r2SCAN+SOC predicts that SnSb$_3$ in R$\bar{3}$m has a density of electronic states g(E) within roughly 0.4 eV on either side of the Fermi level of 0.316 states/eV per atom.
DFT-HSE06 predicts that ordered In$_{0.6}$Al$_{0.4}$P$_{0.2}$Sb$_{0.8}$ in Cm has a computed minimum direct band gap of 0.824 eV.
DFT (LDA) predicts that Ga2AlP3 in C2 has a computed minimum direct band gap of 1.529 eV.
MS-B86bl gives a (001)-oriented film of HfGe (~10 Å thick) a density of electronic states g(E) within roughly 0.2 eV on either side of the Fermi level of 0.320 states/eV per atom.